Computed values

[PBE] CoZnS2 in Cm: formation energy = -0.43 eV per atom
[PBEsol] CoCuSn2 in Pmn21 (remark: doubtful: it includes the strain energy of another functional's geometry): formation energy = -0.02 eV per atom
[PBE+rVV10L] Cr1 Hf2 N3 in P-3m1, +4.5% biaxial strain in the (0001) plane: calculated E_gap = 0.00 eV
[PET-OMat-S (machine-learned potential)] Nb1 Ni1 Ru1 Si2 in I-4m2: bulk modulus B0 = 189 GPa
[PBEsol] Mo2 O8 Sc1 Tl1 in P-3m1, +2.4% uniaxial strain along [0001]: cell volume per atom = 18.2 Å^3/atom
[MACE-MPA-0+D3(BJ) (machine-learned potential)] N2 O1 Ti2 in Cmc2_1: cell volume per atom = 16.0 Å^3/atom
[GFN1-xTB (tight binding)] Ga5 In1 N6 in Cm, -0.5% biaxial strain in the (001) plane: cell volume per atom = 13.5 Å^3/atom
[PBEsol] Cd2 Mg1 O3 in Imm2: calculated E_gap = 0.50 eV